{"compound": "amorphous Ga-Zn-O with Ga:Zn = 1:2", "system": "Zn atom (bonded to 4 O; 2.96 Å from the defect) at interstitial H (charge -1; as H on metal; nearest metals Zn at 1.7 Å, Zn at 1.8 Å, Zn at 2.7 Å, Zn at 3.0 Å and Zn at 3.3 Å)", "method": "LAK on r2SCAN geometries", "remark": "such values missed their lab check; a learned potential made the glass; usually not the lowest form at this charge; includes a lasting rearrangement of the glass", "quadrupole coupling C_Q of ⁶⁷Zn [MHz]": 34.7}
{"compound": "amorphous Ga-Zn-O with Ga:Zn = 1:1", "system": "Zn atom (bonded to 4 O; 2.43 Å from the defect) at interstitial H (charge +1; as a hydroxyl; nearest metals Zn at 2.4 Å, Ga at 2.4 Å, Zn at 2.4 Å, Ga at 2.6 Å and Zn at 3.0 Å)", "method": "LAK on r2SCAN geometries", "remark": "such values missed their lab check; a learned potential made the glass", "quadrupole coupling C_Q of ⁶⁷Zn [MHz]": 32.3}